Computed values

At the SevenNet-0 (machine-learned potential) level, TlGaBi2 intermetallic (space group P4/mmm) shows a lowest optical phonon frequency at Γ (imaginary shown as negative) of -57.95 1/cm. According to PET-MAD-S 1.6 (machine-learned potential), the titanium niobium silicide TiNbSi2 (space group R-3m) has a lowest optical phonon frequency at Γ (imaginary shown as negative) of 194.9 1/cm. At the GGA-PBEsol level, AlSb (aluminum antimonide) (space group Pmmn) (+1.6% biaxial strain in the (100) plane) shows a lowest optical phonon frequency at Γ (imaginary shown as negative) of 27.12 1/cm. At the GGA-PBEsol level, CsCl-type BeNi (+1.6% biaxial strain in the (001) plane, other dimensions held) shows a lowest optical phonon frequency at Γ (imaginary shown as negative) of 474.0 1/cm.